Computed values

aqueous cleavage of the In-O bond of In(OH)2(H2O)-OZn(OH)(H2O)2 (a cluster model of an oxide of In, Ga, Zn or Sn, such as IGZO or ITO) by H3PO4, 3 additional explicit water molecules, 1 M etchant, pathway in which the metal first binds the incoming group
functional: PBE0-D3(BJ)/SMD//B3LYP-D4
remark: this method missed its lab check; the change with temperature is unreliable; the metal has fewer neighbors than in many solids, so may react far more easily than its film; the metal may hold too few waters; ωB97M-V's barriers on metals are below measured ones; forms with a further bridge, which can be much lower, were left out
per-bond log10 TST rate (rate in s⁻¹) for 1 M etchant at T = 80 °C: 9.2
per-bond log10 TST rate (rate in s⁻¹) for 1 M etchant at T = 160 °C: 9.9

reaction of the HF2⁻ anion with Si(CH3)2(NH2)–NHSiH3 (model compound for SiCN) that cleaves the Si–N linkage in water, explicit solvation by 3 further H2O, 1 mol dm⁻³ etchant, by an associative mechanism
functional: LC-ωPBE-D3(BJ)/SMD//B3LYP-D4
remark: this method missed its lab check; the change with temperature is unreliable; probably overstates the barrier, as another protonated group would leave first; ωB97M-V's Si-N barriers are far below those from measured etch rates
per-bond log10 TST rate (rate in s⁻¹) for 1 M etchant at T = 80 °C: 1.2

hydrolysis of the Ga–P bond in the GaP cluster model Ga(OH)2(H2O)-PH2 by H2O in aqueous solution, no further explicit waters, etchant at 1 mol/L, hydrolysis
functional: LC-ωPBE-D3(BJ)/SMD//B3LYP-D4
remark: this method missed its lab check; the change with temperature is unreliable; the metal has fewer neighbors than in many solids, so may react far more easily than its film; the metal may hold too few waters; ωB97M-V's barriers on metals are below measured ones
log10 of the reaction rate per bond in 1/s from the Eyring equation for pure water at 80 °C: 1.1
log10 of the reaction rate per bond in 1/s from the Eyring equation for pure water at 160 °C: 2.3

F⁻-induced Si–Sn bond scission in the SiGeSn model cluster SiH3-SnH3 in water, explicit solvation by 3 further H2O, 1 mol dm⁻³ etchant, by an associative mechanism
functional: LC-ωPBE-D3(BJ)/SMD//B3LYP-D4
remark: this method missed its lab check; the change with temperature is unreliable
per-bond log10 TST rate (rate in s⁻¹) for 1 M etchant at T = 80 °C: 0.1

HF-assisted hydrolysis of the Si–F bond in Si(OSiH3)2(OH)–F (a cluster model of fluorinated SiO2) in aqueous solution, explicit solvation by 3 further H2O, 1 mol dm⁻³ etchant, by an associative mechanism
functional: PBE0-D3(BJ)/SMD//B3LYP-D4
remark: this method missed its lab check; the change with temperature is unreliable
per-bond log10 TST rate (rate in s⁻¹) for 1 M etchant at T = 80 °C: -0.5

the aqueous cleavage of the Si-H bond of SiH2(SiH3)-H (a cluster model of silicon) by water, 3 further explicit waters, in pure water, direct path with no adduct
functional: PBE0-D3(BJ)/SMD//B3LYP-D4
remark: this method missed its lab check; the change with temperature is unreliable
log10 of the reaction rate per bond in 1/s from the Eyring equation for pure water at 80 °C: -6.1
log10 of the reaction rate per bond in 1/s from the Eyring equation for pure water at 160 °C: -4.2

splitting of the silicon model compound SiH2(SiH3)-SiH3 at the Si-Si bond by the F⁻ anion in water, 1 further explicit water, etchant at 1 mol/L, associative path
functional: PBE0-D3(BJ)/SMD//B3LYP-D4
remark: this method missed its lab check; the change with temperature is unreliable; rough, as its top isn't a saddle; with so few waters the separated reactants lie too high, so the etchant seems too reactive
per-bond log10 TST rate (rate in s⁻¹) for 1 M etchant at T = 80 °C: 1.4

aqueous oxidation of the Si-H bond of Si(SiH3)3-H (a cluster model of silicon) by H2O2 with HCl, 3 extra explicit H2O, preassociated etchant at 1 mol/L, concerted oxidation
functional: r2SCAN-D4/SMD//B3LYP-D4
remark: this method missed its lab check; the change with temperature is unreliable
log10(k_Eyring/s⁻¹) per bond at 80 °C with 1 mol/L pre-associated etchant: -1.1

F⁻-induced Si–O bond scission in the SiO2 model cluster Si(OSiH3)(OH)2-OSiH3 in water, explicit solvation by 3 further H2O, 1 mol dm⁻³ etchant, by an associative mechanism
functional: LC-ωPBE-D3(BJ)/SMD//B3LYP-D4
remark: this method missed its lab check; the change with temperature is unreliable
per-bond log10 TST rate (rate in s⁻¹) for 1 M etchant at T = 80 °C: -0.5

the aqueous cleavage of the Ge-N bond of Ge(OH)3-NHGe(OH)3 (a cluster model of the oxidised surface of a nitride of Ge) by OH⁻, 3 further explicit waters, etchant at 1 mol/L, associative path
functional: LC-ωPBE-D3(BJ)/SMD//B3LYP-D4
remark: this method missed its lab check; the change with temperature is unreliable
per-bond log10 TST rate (rate in s⁻¹) for 1 M etchant at T = 80 °C: 8.2

aqueous cleavage of the Zn-O bond of Zn(OH)(H2O)2-OSn(OH)3 (a cluster model of an oxide of In, Ga, Zn or Sn, such as IGZO or ITO) by oxalic acid, 3 additional explicit water molecules, 1 M etchant, pathway in which the metal first binds the incoming group
functional: ωB97M-V/C-PCM//B3LYP-D4
remark: this method missed its lab check; the change with temperature is unreliable; the vibrations don't confirm a saddle; the metal has fewer neighbors than in many solids, so may react far more easily than its film; the metal may hold too few waters; ωB97M-V's barriers on metals are below measured ones; forms with a further bridge, which can be much lower, were left out
per-bond log10 TST rate (rate in s⁻¹) for 1 M etchant at T = 80 °C: 5.3

the aqueous cleavage of the Si-N bond of Si(OH)3-NHSiH3 (a cluster model of silicon nitride) by H3PO4 with H3O⁺, 3 further explicit waters, etchant at 1 mol/L, its parts already together, associative path
functional: PBE0-D3(BJ)/SMD//B3LYP-D4
remark: this method missed its lab check; the change with temperature is unreliable; ωB97M-V's Si-N barriers are far below those from measured etch rates
log10(k_Eyring/s⁻¹) per bond at 80 °C with 1 mol/L pre-associated etchant: 7.0
log10(k_Eyring/s⁻¹) per bond at 160 °C with 1 mol/L pre-associated etchant: 6.1

aqueous cleavage of the Hf-O bond of Hf(OH)3-OTi(OH)3 (a cluster model of doped or mixed HfO2) by HF, 3 additional explicit water molecules, 1 M etchant, pathway in which the metal first binds the incoming group
functional: LC-ωPBE-D3(BJ)/SMD//B3LYP-D4
remark: this method missed its lab check; the change with temperature is unreliable; the metal has fewer neighbors than in many solids, so may react far more easily than its film; the metal may hold too few waters; ωB97M-V's barriers on metals are below measured ones; forms with a further bridge, which can be much lower, were left out
per-bond log10 TST rate (rate in s⁻¹) for 1 M etchant at T = 80 °C: 2.4

NH3-assisted hydrolysis of the Si–O bond in the SiO2 cluster model Si(OH)2F-OSi(OH)3 in aqueous solution, explicit solvation by 3 further H2O, 1 mol dm⁻³ etchant, by an associative mechanism
functional: PBE0-D3(BJ)/SMD//B3LYP-D4
remark: this method missed its lab check; the change with temperature is unreliable
per-bond log10 TST rate (rate in s⁻¹) for 1 M etchant at T = 80 °C: 5.3

aqueous cleavage of the Si-C bond of Si(OH)3-CH2OH (a cluster model of a low-k film, as made or after a plasma) by F⁻, explicit solvation by 3 further H2O, 1 mol dm⁻³ etchant, by an associative mechanism
functional: r2SCAN-D4/SMD//B3LYP-D4
remark: this method missed its lab check; the change with temperature is unreliable
per-bond log10 TST rate (rate in s⁻¹) for 1 M etchant at T = 80 °C: -8.0

the aqueous cleavage of the Ti-N bond of Ti(OH)3-NH2 (a cluster model of the oxidised surface of a nitride of Ti) by HO2⁻ (keeping its O-O bond), 3 further explicit waters, etchant at 1 mol/L, a path on which the metal first binds the new group
functional: LC-ωPBE-D3(BJ)/SMD//B3LYP-D4
remark: this method missed its lab check; the change with temperature is unreliable; the metal has fewer neighbors than in many solids, so may react far more easily than its film; the metal may hold too few waters; ωB97M-V's barriers on metals are below measured ones
per-bond log10 TST rate (rate in s⁻¹) for 1 M etchant at T = 80 °C: 6.3

aqueous oxidation of the Si-Si bond of SiH3-SiH3 (a cluster model of silicon) by H2O2 with H3O⁺, 3 extra explicit H2O, preassociated etchant at 1 mol/L, concerted oxidation
functional: PBE0-D3(BJ)/SMD//B3LYP-D4
remark: this method missed its lab check; the change with temperature is unreliable
log10(k_Eyring/s⁻¹) per bond at 80 °C with 1 mol/L pre-associated etchant: -5.5

oxidative attack by peroxyacetic acid on the Si–H bond of Si(OH)3-H in aqueous medium, 1 M etchant, +3 explicit H2O, multi-step oxidation
functional: r2SCAN-D4/SMD//B3LYP-D4
remark: this method missed its lab check; the change with temperature is unreliable
per-bond log10 TST rate (rate in s⁻¹) for 1 M etchant at T = 80 °C: 3.3

aqueous PO(OH)2-OSi(OH)3 + H3PO4 reaction (P–O cleavage, cluster model of phosphosilicate glass), 1 M etchant, +3 explicit H2O, direct reaction, no adduct formed
functional: ωB97M-V/C-PCM//B3LYP-D4
remark: this method missed its lab check; the change with temperature is unreliable
per-bond log10 TST rate (rate in s⁻¹) for 1 M etchant at T = 80 °C: -12.9
per-bond log10 TST rate (rate in s⁻¹) for 1 M etchant at T = 160 °C: -10.0

aqueous oxidation of the Si-Si bond of SiH(OSiH3)(SiH3)-SiH3 (a cluster model of silicon's native oxide) by HO2⁻, 1 M etchant, +3 explicit H2O, multi-step oxidation
functional: ωB97M-V/C-PCM//B3LYP-D4
remark: this method missed its lab check; the change with temperature is unreliable
per-bond log10 TST rate (rate in s⁻¹) for 1 M etchant at T = 80 °C: 7.2

aqueous cleavage of the Si-N bond of SiCl(OH)2-NHSiH3 (a cluster model of nitride with leftover Cl) by F⁻, explicit solvation by 3 further H2O, 1 mol dm⁻³ etchant, by an associative mechanism
functional: PBE0-D3(BJ)/SMD//B3LYP-D4
remark: this method missed its lab check; the change with temperature is unreliable; a lower path may exist; ωB97M-V's Si-N barriers are far below those from measured etch rates
per-bond log10 TST rate (rate in s⁻¹) for 1 M etchant at T = 80 °C: 0.7

aqueous cleavage of the Hf-O bond of Hf(OH)3-OY(OH)2(H2O) (a cluster model of doped or mixed HfO2) by HF2⁻, 3 additional explicit water molecules, 1 M etchant, pathway in which the metal first binds the incoming group
functional: ωB97M-V/C-PCM//B3LYP-D4
remark: this method missed its lab check; the change with temperature is unreliable; rough, as its top isn't a saddle; the metal has fewer neighbors than in many solids, so may react far more easily than its film; the metal may hold too few waters; ωB97M-V's barriers on metals are below measured ones; forms with a further bridge, which can be much lower, were left out
per-bond log10 TST rate (rate in s⁻¹) for 1 M etchant at T = 80 °C: 3.2

rupture of the Si–N linkage of Si(OH)3-NH2, a molecular model of silicon nitride, by F⁻ together with NH4⁺ in aqueous medium, 1 M pre-complexed etchant, +3 explicit H2O, associative route
functional: DLPNO-CCSD(T)/CBS//B3LYP-D4 plus ωB97M-V/SMD solvation
remark: this method missed its lab check; the change with temperature is unreliable; ωB97M-V's Si-N barriers are far below those from measured etch rates
log10(k_Eyring/s⁻¹) per bond at 80 °C with 1 mol/L pre-associated etchant: 4.4

aqueous cleavage of the Si-O bond of Si(SiH3)3-OH (a cluster model of silicon) by F⁻, explicit solvation by 3 further H2O, 1 mol dm⁻³ etchant, by an associative mechanism
functional: r2SCAN-D4/SMD//B3LYP-D4
remark: this method missed its lab check; the change with temperature is unreliable
per-bond log10 TST rate (rate in s⁻¹) for 1 M etchant at T = 80 °C: 0.5